| compound | space group | case | theory | calculated energy band gap [eV] |
|---|---|---|---|---|
| HfZr4Se10 | C2/m | ultrathin sheet, 2 layers | r2SCAN+D3(BJ) | 0.8 |
| Cs3VO2S2 | Imm2 | (100) surface plane, 16.3 Å film | HISS | 3.6 |
| HfFeNiSi2 | I-4m2 | - | HSE06 | 0.0 |
| Ta4In | I4/m | - | r2SCAN+SOC | 0.0 |
| hexagonal LaH3O3 | - | (0001) surface plane, 3.8 Å film | HSE06 | 5.9 |
| YCuOS | P4/nmm | - | HSE06 | 2.7 |
| YWN3 | C2/m | (010) surface, 7.1 Å film | HSE06 | 1.9 |
| Ru4RhAl5 | P4/mmm | - | HSE06 | 0.0 |